[PBEsol] intermetallic Sr3Mg4Y in P4/mmm, #123, neutral missing Y atom, 32-atom cell: density of electronic states g(E) within roughly 0.4 eV on either side of the Fermi level = 0.925 states/eV per atom
[PET-OMat-S (machine-learned potential)] Sc5SbP3Se in Cm, #8: volume = 20 Å³ per atom
[PET-OMAD-S+D3(BJ) (machine-learned potential)] CuCd2GaSe4 in Pmn21: volume = 24 Å³ per atom
[r²SCAN] intermetallic Mg3Ga in P-6m2, #187, (11-20) slab, 6.4 Å film: work function = 3.6 eV
[LDA] Mg3Cd3S4Te2 in P3m1, I substituting for Te (next to 1 Cd and 3 Mg), 1 in 8 (remark: doubtful): total magnetic moment per cell = 0.000 μ_B, maximum site-projected spin moment = 0.000 μ_B
[PBEsol] intermetallic CoNi5Cu4 in P4/mmm, #123: volume = 11 Å³ per atom
[MACE-MPA-0 (machine-learned potential)] BaLaSiGe in Cmc21: polycrystalline shear wave velocity = 2.125 km/s, elastic-constant Debye temperature TD = 227.0 K
[HSE12s] Sn3PtS7Se in Cm, #8, substitutional In on the Sn site (next to 6 S), 1 in 6 (remark: doubtful: the moment doesn't fit the electron count, so bands are partly filled on this k-mesh): calculated largest spacing between adjacent energy levels near the Fermi level = 1.398 eV, calculated electronic gap between occupied and empty levels = 0.000 eV, total magnetic moment per cell = 0.750 μ_B, maximum site-projected spin moment = 0.195 μ_B
[r²SCAN+D3(BJ)] monoclinic GaTe, substitutional Hg on the Ga site (site 1 of 3), 5.56% Hg: unit-cell edge length a = 17.49 Å, unit-cell parameter b = 4.112 Å, unit-cell edge length c = 10.62 Å, average nearest-neighbor distance at the 4-coordinate dopant site = 2.788 Å, relative change in volume per atom = 0.424 %
[r²SCAN] sodium cadmium phosphide NaCd4P3 in R-3m, #166, (11-20) slab, 6.5 Å film: specific surface energy = 0.7 J/m2
[mBEEF] lead tin sulfide PbSn2S3 in P-3m1, #164, substitutional In on the Pb site, 1 in 4 (remark: doubtful: it includes the strain energy of another functional's geometry): substitution energy = 0.4 eV
[HSE06] intermetallic SrPtCuAl5 in Imm2, #44, (010) slab, 18.2 Å film: work function = 3.9 eV
[LDA] tin germanide SnGe3 in R-3m, #166: density of electronic states g(E) within roughly 0.4 eV on either side of the Fermi level = 0.064 states/eV per atom
[N12] intermetallic YSc4Hf in Amm2, #38, substitutional Ta on the Y site, 1 in 6 (remark: doubtful: it includes the strain energy of another functional's geometry): substitution energy = 0.6 eV
[LDA] PuOI in P4/nmm, #129: net magnetization = 1.7 Bohr magnetons per atom
[PBEsol] NiTe in R3m, P substituting for Te, 1 in 15: density of electronic states g(E) within roughly 0.4 eV on either side of the Fermi level = 0.519 states/eV per atom